DFT results

When the band of the O-H stretch of OH bonded to two Hf (4 modes per cell) at the reacting site before the step O-H* + HfCl4 → O-HfCl3* + HCl on HfO₂(001) (monoclinic, hydroxylated, 7.6 bridging OH/nm²) (cell covering 1.1 square nanometres) is calculated with PBEsol (remark: such values missed their lab check in r2SCAN+rVV10), the ω_harm (intensity-weighted mean) is 3712 cm⁻¹.
When the band of the rock of CH3 bonded to C (mixed with the C-C stretch of CH2 bonded to C and Si; skeletal bend at Si bonded to C and three O; the lower in wavenumber of 2 such; one mode per cell) at the reacting site after the step O-H* + Si(nPr)(OMe)3 → O-Si(nPr)(OMe)2* + MeOH on amorphous SiO₂ slab bearing 4.1 OH per square nanometer of surface (cell covering 1.5 square nanometres) is calculated with r2SCAN+rVV10 (remark: such values missed their lab check in r2SCAN+rVV10; one small patch, and a learned potential made the glass; the product may have lower forms), the harmonic normal-mode frequency is 911 cm⁻¹ and the harmonic wavenumber with deuterium substituted for hydrogen is 721 cm⁻¹.
When a gain peak (mostly the N-H stretch of weakly hydrogen-bonded NH bonded to Mo and Si) in the infrared difference spectrum (after less before, reacting groups only, field normal to the surface, 20 cm-1 line width) of the step N-H* + MoO2Cl2 → N-MoO2Cl* + HCl on Si(100)-(2×1) surface made up of H–Si–Si–NH₂ dimers with all NH₂ groups on one side of the row (cell covering 1.2 square nanometres) is calculated with r2SCAN+rVV10 (remark: the product may have lower forms), the harmonic normal-mode frequency is 3205 cm⁻¹.
When hydrogen at an interstitial site in c-boron nitride (charge +1, Cs symmetry, local vibrational mode: the highest of 2, mainly a stretch of N-H) is calculated with r²SCAN (remark: rough, as the stretch pulls hard on its neighbours), the mode frequency (harmonic) is 3520 cm⁻¹, the harmonic frequency with the defect's H replaced by D is 2563 cm⁻¹ and the mode wavenumber in the harmonic approximation (one N 1.00 Å from the defect's H labelled as ¹⁵N rather than ¹⁴N) is 3514 cm⁻¹.
When hydrogen at an interstitial site adjacent to a magnesium dopant on an aluminum site in sapphire (aluminium oxide) (charge +2, C1 symmetry, local vibrational mode: the 2nd highest of 3, a bend or wag of H across its bond to O) is calculated with RPBE at r2SCAN's lattice, the mode frequency (harmonic) is 1248 cm⁻¹.
We ran PBEsol on the band of the symmetric N-H stretch of NH2 bonded to Si (one mode per cell) at the reacting site after the step Mo(CO)6 → Mo(CO)5* + CO on β-Si₃N₄(0001) with 6.0 NH₂/nm² and 6.0 NH/nm² (cell covering 1.5 square nanometres) (remark: such values missed their lab check in r2SCAN+rVV10; the product may have lower forms) and found that its harmonic normal-mode frequency is 3406 cm⁻¹.